r2SCAN+rVV10 gives (111)-oriented polar orthorhombic Hf0.5Zr0.5O2 (space group Pca2_1) between short-circuited (0001)-oriented ruthenium electrodes (6 cation planes thick, ordered alloy, hcp Ru strained to fit the film, abrupt single-domain model, polarization counted from cubic fluorite, with Ta in place of all the outermost cations and 1/2 O added for each outermost cation at its top interface, polarized away from the top interface, planes counted from the interface that the polarization points away from) (remark: not checked against measurements) a mean cation Bader charge q_Bader in cation plane 1 of 2.87 e, a mean cation Bader charge q_Bader in cation plane 2 of 2.67 e, a mean cation Bader charge q_Bader in cation plane 3 of 2.67 e, a mean cation Bader charge q_Bader in cation plane 4 of 2.67 e, a mean cation Bader charge q_Bader in cation plane 5 of 2.67 e and a mean cation Bader charge q_Bader in cation plane 6 of 2.51 e.